Within LAK ΔSCF on r²SCAN geometries, an O atom (bonded to 3 Hf at 2.02 to 2.09 Å; 2.5 Å from the defect's centre; 4.3 Å into the monoclinic HfO2(010) from the electrode's outer plane) at interstitial O (2.1 Å into the monoclinic HfO2(010) from the electrode's outer plane) in a stack of TiN(001)/HfO2(010)/TiN(001) heterostructure with HfO2 in the monoclinic phase (remark: atoms' shifts narrowly missed their lab check; one small model of the interface; the stack has a lower, rebuilt form; includes a wider rearrangement of the stack; atoms move off their sites) is found to have a core-level O 1s binding-energy shift (relative to the same atom without the defect) of -0.76 eV.
Within ωB97M-V//PBE0-D3(BJ), the gas-phase reaction Pb(NMe2)2 → PbH(NMe2) + MeN=CH2 (remark: not checked against measurements) is found to have an activation enthalpy at 298 K (one step) of 126.4 kJ/mol, a Gibbs energy of activation at 298 K and 1 bar (one step) of 125 kJ/mol, a Gibbs energy of activation at 500 K and 1 bar (one step) of 125 kJ/mol and a Gibbs energy of activation at 700 K and 1 bar (one step) of 124 kJ/mol.
Within r2SCAN, an In atom (bonded to 6 O; 3.66 Å from the defect) at an O vacancy holding one H (charge +1; as H on metal; the missing O was bonded to 4 In; nearest metals In at 1.9 Å, In at 2.3 Å, In at 2.3 Å, In at 2.4 Å and In at 3.8 Å) in amorphous In-Ga-Zn oxide (In:Ga:Zn = 5:1:6) (remark: not checked against measurements; a learned potential made the glass; without the cell's charged background, about 0.2 eV higher per unit of positive charge; with the core hole its sign may differ) is found to have an initial-state In 1s binding-energy shift (relative to its element's mean in the defect-free film) of -0.22 eV and an initial-state In 1s binding-energy shift (relative to the same atom without the defect) of 0.10 eV.
the gas-phase dissociative electron attachment e⁻ + TiCl3(NHtBu) → TiCl3 + NHtBu⁻ was studied in r²SCAN-D4//ωB97X-D3(BJ) (remark: not checked against measurements), where its thermochemical threshold energy at 0 K equals 2.80 eV.